First-principles data

Ni3Sn4 (space group No. 12), Ni3Sn4-type structure, axes b < c < a, β = 105°, in shear on (001) along [010], other stresses relaxed by r²SCAN → strain energy (at 1.4% shear strain) 0.7 meV/atom, strain energy (at 3.5% shear strain) 4.5 meV/atom, strain energy (at 7% shear strain) 17.8 meV/atom, strain energy (at 10.5% shear strain) 39.3 meV/atom, strain energy (at 14% shear strain) 68.0 meV/atom, strain energy (at 16.3% shear strain) 90.4 meV/atom